We ran DFT-r2SCAN on SrLa2Ta2N6 (I4/mmm) (at 600 K) and found that its frequency at 50% cumulative lattice thermal conductivity is 80 cm-1 and its frequency at 90% cumulative lattice thermal conductivity is 467 cm-1.
When 3R-MoSe2 (R3m) is calculated with r²SCAN+rVV10, the heat capacity per unit mass at room temperature is 0.271 J/g·K.
When Sr2SiO4 (P21/m) is calculated with DFT-r2SCAN (remark: has imaginary modes; without LO-TO splitting), the top zone-centre optical mode is 969 cm-1.
We ran r²SCAN + SOC on n-type conduction in Tl3NbS4 (I-43m) and found that its Seebeck coefficient S at T = 900 K and doping concentration 1e+18 cm⁻³ is -688 μV/K, its Seebeck coefficient S at T = 900 K and doping concentration 1e+19 cm⁻³ is -491 μV/K, its Seebeck coefficient S at T = 900 K and doping concentration 1e+20 cm⁻³ is -301 μV/K and its Seebeck coefficient S at T = 900 K and doping concentration 1e+21 cm⁻³ is -154 μV/K.
We ran DFT-r2SCAN on SrCu3O4 (Cmmm) (at 300 K) and found that its third-order anharmonic force in classically sampled thermal configurations as a percent of the harmonic force is 20, its 100 × τ_4ph⁻¹/τ_total⁻¹ for heat-carrying modes is 9 and its coherences' conductivity κC as a percentage of total lattice thermal conductivity is 7.
We ran DFT-r2SCAN on Y2GeO5 (P21/c) (at 600 K) and found that its a-axis phonon thermal conductivity κph is 1.9 W/m-K, its κph ∥ b is 3.0 W/m-K and its c-axis phonon thermal conductivity kph is 2.6 W/m-K.
We ran HSE06 + SOC on n-type conduction in Zn2InPN4 (Pmn21) and found that its Seebeck coefficient S at T = 600 K and doping concentration 1e+18 cm⁻³ is -424 μV/K, its Seebeck coefficient S at T = 600 K and doping concentration 1e+19 cm⁻³ is -232 μV/K and its Seebeck coefficient S at T = 600 K and doping concentration 1e+20 cm⁻³ is -81 μV/K.
We ran r²SCAN + SOC on Ag2BeSnTe4 (I-42m) (remark: The undoped crystal's own electrons and holes change the coefficient by 10 μV/K or more up to 10²⁰ per cm³ at 300 K, up to 10²⁰ at 600 K and up to 10²¹ at 900 K, and the second set's often at heavier doping and lower temperature too. Those values, of which some even have their sign reversed, hang on the overlap, and on giving electrons and holes the same relaxation time. r2SCAN can close a real gap) and found that its intrinsic Seebeck coefficient at room temperature with DOS scattering is -35 μV/K, its intrinsic Seebeck coefficient at 600 K with DOS scattering is -36 μV/K and its intrinsic Seebeck coefficient at 900 K with DOS scattering is -33 μV/K.
We ran r²SCAN+U on Sc2V3O8 (P-1) and found that its specific isochoric heat capacity cv at T = 298 K is 0.651 J/g·K.
When Co3Sb4O6F6 (R3) is calculated with r²SCAN+U, the mean phonon frequency ⟨ω⟩ for Co atoms is 218 cm-1, the mean phonon frequency ⟨ω⟩ for Sb atoms is 166 cm-1, the mean phonon frequency ⟨ω⟩ for O atoms is 436 cm-1 and the mean phonon frequency ⟨ω⟩ for F atoms is 220 cm-1.
When MnRhTiS4 (Cm) is calculated with DFT-r2SCAN (remark: without LO-TO splitting), the top zone-centre optical mode is 399 cm-1.
We ran HSE06 + SOC on nevskite (BiSe) and found that its intrinsic σ/τ along the a axis at room temperature is 13 ×10¹⁸ per Ω m s, its intrinsic σ/τ along the a axis at 600 K is 20 ×10¹⁸ per Ω m s and its intrinsic σ/τ along the a axis at 900 K is 26 ×10¹⁸ per Ω m s.
We ran r²SCAN+U on AgFe(CO3)2 (R-3) and found that its magnetic moment per atom is 0.00 μ_B/atom.
We ran r²SCAN+U on CrZrSbO6 (P42nm) (at 600 K) and found that its median phonon MFP for thermal transport is 25 nm, its median group velocity of heat-carrying phonons is 3.9 km s⁻¹ and its median lifetime of the phonons responsible for heat conduction is 6.0 ps.
When YTiSi2O7 (C2) (at 300 K) is calculated with r²SCAN+U, the a-axis phonon thermal conductivity κph is 8.2 W/m-K, the κph ∥ b is 5.8 W/m-K and the c-axis phonon thermal conductivity kph is 7.4 W/m-K.
When BaSrAg2Se2F2 (P4mm) is calculated with r²SCAN + SOC, the Seebeck coefficient along a at zero doping and T = 900 K is -373 μV/K and the thermoelectric power of the undoped crystal parallel to the c axis at 900 K is -944 μV/K.
We ran DFT-r2SCAN on La2TeF4 (R-3m) (at 300 K) and found that its frequency at 50% cumulative lattice thermal conductivity is 60 cm-1 and its frequency at 90% cumulative lattice thermal conductivity is 139 cm-1.
When ordered Zr0.5Ti0.5S3 (Pm) (at 600 K) is calculated with r²SCAN+rVV10, the phonon frequency at 50% of cumulative κ_lat (grain size 100 nm) is 74 cm-1 and the phonon frequency at 90% of cumulative κ_lat (grain size 100 nm) is 167 cm-1.
When β-K2SO4-type K2SeO4 is calculated with DFT-HSE06, the high-frequency dielectric constant is 2.35, the optical index n is 1.53, the Δn is 0.015, the sub-bandgap reflectance is 0.044 and the electronic polarizability αe is 8.78 Å³ per formula unit. As measured, K2SeO4 (Pnma) has a refractive index of 1.545 (orthorhombic, at 589 nm, greatest principal value, 298 K).
We ran HSE06 + SOC on n-type conduction in BaSr2Bi2 (P-3m1) and found that its Seebeck coefficient S at T = 900 K and doping concentration 1e+18 cm⁻³ is -588 μV/K, its Seebeck coefficient S at T = 900 K and doping concentration 1e+19 cm⁻³ is -406 μV/K, its Seebeck coefficient S at T = 900 K and doping concentration 1e+20 cm⁻³ is -245 μV/K and its Seebeck coefficient S at T = 900 K and doping concentration 1e+21 cm⁻³ is -108 μV/K.
We ran r²SCAN and PBEsol+U on K3Cr11S18 (C2/m) and found that its static εr is 14.0.
We ran DFT-r2SCAN on Ca2W3O8 (Cm) and found that its powder SHG coefficient is 15.3 pm/V, its maximum SHG coefficient d for parallel pump and harmonic polarizations is 26.4 pm/V and its Miller δ is 0.147 pm/V.
When Ga4GeSb2Te (I-42m) (at 600 K) is calculated with r²SCAN+rVV10, the third-order anharmonic force in classically sampled thermal configurations as a percent of the harmonic force is 25, the 100 × τ_4ph⁻¹/τ_total⁻¹ for heat-carrying modes is 20 and the coherences' conductivity κC as a percentage of total lattice thermal conductivity is 2.
We ran r²SCAN+rVV10 on As2SeS2 (R-3m) (remark: has imaginary modes) and found that its most negative phonon frequency is -99 cm-1 and its maximum phonon frequency is 327 cm-1.